| formula | symmetry | case | theory | remark | result |
|---|---|---|---|---|---|
| cubic calcium hydride (110) surface | Fm-3m, no. 225 | 22.8 Å thick | DFT (PBEsol) | - | ionization potential 2.6 eV |
| carbon | - | sheet, biaxial strain ε_∥ = +1.5% | DFT (PBE) | - | calculated gap between filled and empty levels 0.000 eV |
| Sc5InN6 | Cmmm | neutral N vacancy (site 4 of 4), 24-atom cell | RPBE | - | calculated widest gap near the Fermi level 0.202 eV; calculated gap between filled and empty levels 0.000 eV |
| tetragonal WRuO4 | P-42_1m, no. 113 | P dopant on an O site (next to 2 Ru and 1 W), substitution level 1/16 | DFT (PBEsol) | - | density of states within about 0.4 eV of the Fermi level 0.278 states/eV per atom |
| tetragonal Sc2CN (110) surface | P4/mmm, no. 123 | 4.6 Å thick | DFT (PBEsol) | doubtful: it includes the strain energy of another functional's geometry | surface energy 1.4 J/m2 |
| monoclinic hafnium titanate (001) surface | P2/c, no. 13 | 10.1 Å thick | WC | doubtful: it includes the strain energy of another functional's geometry | surface energy 1.2 J/m2 |
| trigonal In2GaSeS3 | P3m1, no. 156 | sheet, number of layers: 1 | r²SCAN+D3(BJ) | - | density of states within about 0.2 eV of the Fermi level 0.423 states/eV per atom |
| InBN2 | Cm | - | DFT (LDA) | doubtful: the gap is so narrow that the bands may be crossed or inverted | calculated band gap 0.1 eV |
| orthorhombic InGaAlP3 | Imm2, no. 44 | - | DFT (PBEsol) | - | lattice constant a 3.948 Å; lattice constant b 3.956 Å; lattice constant c 16.81 Å; density 3.851 g/cm³; mean distance to the nearest neighbour 2.398 Å; shortest distance between two atoms 2.372 Å |
| monoclinic AlBNP (010) surface | Cm, no. 8 | 4.6 Å thick | DFT (PBEsol) | - | surface energy 1.1 J/m2 |
| niobium pentoxide | - | neutral O vacancy (site 4 of 5) in a sheet, O-rich limit, 28-atom supercell | MACE-MPA-0 (machine-learned potential) | - | formation energy 4.4 eV |
| CaAl2Si2-type BaCd2As2 | P-3m1 | (10-11) surface, 13.9 Å film | DFT (PBEsol) | - | electron affinity 3.9 eV |